rhombohedral ZrPbO3 (space group R3c); r2SCAN meta-GGA (remark: doubtful: two programs disagree under PBEsol); stiffness matrix element C11 206.4 GPa; stiffness matrix element C12 78.18 GPa; stiffness matrix element C33 140.8 GPa; isotropic Poisson ratio (VRH) 0.252; isotropic aggregate V_P 4.600 km/s
Hg2NbF6 (space group P-31m); SevenNet-0 (machine-learned potential); stiffness matrix element C11 22.86 GPa; stiffness matrix element C12 15.09 GPa; stiffness matrix element C13 10.85 GPa; stiffness matrix element C33 63.72 GPa; stiffness matrix element C44 3.45 GPa
NiHfSi (space group R-3m); MACE-MPA-0 (machine-learned potential) (remark: doubtful: the cell is unstable against strain in DFT); stiffness matrix element C11 230.2 GPa; stiffness matrix element C12 101.3 GPa; stiffness matrix element C13 115.8 GPa; stiffness matrix element C33 187.2 GPa; stiffness matrix element C44 -504.7 GPa
Sr2PtNiO6 (space group R-3); PET-OMAD-S (machine-learned potential); stiffness matrix element C11 186.3 GPa; stiffness matrix element C12 209.4 GPa; stiffness matrix element C13 106.2 GPa; stiffness matrix element C33 226.1 GPa; stiffness matrix element C44 6.25 GPa
RhTa (space group P4/nmm); SevenNet-0 (machine-learned potential); stiffness matrix element C11 236.9 GPa; stiffness matrix element C12 238.1 GPa; stiffness matrix element C13 199.8 GPa; stiffness matrix element C33 274.7 GPa; stiffness matrix element C44 45.93 GPa
In8Se (space group I4/mmm); GGA-PBEsol (remark: doubtful: the cell is unstable against strain in DFT); stiffness matrix element C11 29.64 GPa; stiffness matrix element C12 42.23 GPa; stiffness matrix element C13 49.99 GPa; stiffness matrix element C33 29.73 GPa; stiffness matrix element C44 7.57 GPa
Ni3W (space group Pm-3n); SevenNet-l3i5 (machine-learned potential); stiffness matrix element C11 349.8 GPa; stiffness matrix element C12 112.8 GPa; stiffness matrix element C44 -75.90 GPa
Cs3Ag2Cl3Br2 (space group I4/mmm); GGA-PBEsol (remark: doubtful: the cell is unstable against strain in DFT); stiffness matrix element C11 16.63 GPa; stiffness matrix element C12 26.53 GPa; stiffness matrix element C13 12.50 GPa; stiffness matrix element C33 38.05 GPa; stiffness matrix element C44 3.56 GPa
AuMgBa (space group P-62m); MACE-MPA-0 (machine-learned potential); stiffness matrix element C11 24.14 GPa; stiffness matrix element C12 33.17 GPa; stiffness matrix element C13 27.07 GPa; stiffness matrix element C33 56.52 GPa; stiffness matrix element C44 26.35 GPa
Sn3AuPd4Ba2 (space group P-4m2); MACE-MPA-0 (machine-learned potential); stiffness matrix element C11 87.46 GPa; stiffness matrix element C12 31.71 GPa; stiffness matrix element C13 52.99 GPa; stiffness matrix element C33 75.16 GPa; stiffness matrix element C44 -51.77 GPa
Au8Ge (space group I4/mmm); PET-OMat-S (machine-learned potential); stiffness matrix element C11 138.3 GPa; stiffness matrix element C12 104.0 GPa; stiffness matrix element C13 114.3 GPa; stiffness matrix element C33 122.4 GPa; stiffness matrix element C44 3.73 GPa
Co5Ba5O14 (space group P-3m1); SevenNet-0 (machine-learned potential); stiffness matrix element C11 -57.35 GPa; stiffness matrix element C12 183.9 GPa; stiffness matrix element C13 26.51 GPa; stiffness matrix element C33 130.9 GPa; stiffness matrix element C44 -33.36 GPa